{"formula": "V8WMn3", "sg": "P-4m2", "xc": "SCAN", "remark": "doubtful: it includes the strain energy of another functional's geometry", "energy of mixing from WV2 and MnV2 in the Fd-3m structure [meV/atom]": 14.75}
{"formula": "V4WMn", "sg": "I-4m2", "xc": "AM05", "remark": "doubtful: it includes the strain energy of another functional's geometry", "energy of mixing from WV2 and MnV2 in the Fd-3m structure [meV/atom]": 45.44}